Calculated properties

HSE06 predicts that SrHg2In2 (space group I4/mmm, no. 139) has a frequency of the lowest Γ-point optical mode (negative values denote imaginary frequencies) of 36.21 1/cm.
r2SCAN+D3(BJ) gives La4Se3OAt4 (space group Cm, no. 8) a frequency of the lowest Γ-point optical mode (negative values denote imaginary frequencies) of -78.49 1/cm.
PBEsol gives Li2InGaSeTe3 (space group P1, no. 1) (at 6 GPa) a frequency of the lowest Γ-point optical mode (negative values denote imaginary frequencies) of 45.34 1/cm.
PBEsol gives ScIr2Ga (space group Fm-3m, no. 225) (+2% biaxial strain in the (110) plane) a frequency of the lowest Γ-point optical mode (negative values denote imaginary frequencies) of 142.3 1/cm.